DFT results

Within r2SCAN meta-GGA, InLu2 (space group P6_3/mmc, #194) is found to have a real part of the dielectric constant at a wavelength of 633 nm of -7.7 and an absorptive part ε2 of the complex permittivity for 633 nm light of 16.
Within r2SCAN meta-GGA, Ni5Co4 (space group I4/mmm, #139) is found to have a logarithmic volume derivative of the magnetic moment of 0.48 and a modulus of hydrostatic compression of 219 GPa.